{"compound": "Mn₅Sc", "space_group": "F-43m, cubic", "method": "r²SCAN-L", "remark": "not the ground state; doubtful", "cell volume per atom [Å³/atom]": 17}
{"compound": "Mg₂N₂Zn", "space_group": "I4/mmm, tetragonal", "system": "[100] axis strained uniaxially by -1%", "method": "vdW-DF-C09", "cell volume per atom [Å³/atom]": 12}
{"compound": "CHfMoN₂Zr", "space_group": "Cmcm, orthorhombic", "system": "at a pressure of 8 GPa", "method": "r2SCAN", "cell volume per atom [Å³/atom]": 11}
{"compound": "AlGa₂InP₄", "space_group": "P-4m2, tetragonal", "system": "ε_biax = -0.5% in the (001) plane", "method": "TM", "cell volume per atom [Å³/atom]": 21}